DFT results

Q: What does HSE06 ΔSCF on r2SCAN+rVV10 geometries give for a surface Y atom (bonded to 5 O, and to Cl of the adsorbate; 1.5 Å below the adsorbate-free surface's top heavy atom; one of 3 alike) beside the adsorbed product of the step O-H* + TiCl4 → O-TiCl3* + HCl on hydroxylated (111)-oriented slab of bixbyite Y$_{2}$O$_{3}$ with 3.1 bridged OH groups per nm² (at a coverage of 0.52/nm²) (remark: its lab check passed, but had no case like this; its calibration, in a metal, may not carry over; the product may have lower forms; less sure for a transition metal in a compound)?
A: The Y 3d5/2 core-level binding energy (CLBE, from the surface's pre-adsorption vacuum level, aligned to one measured peak) is 160.42 eV.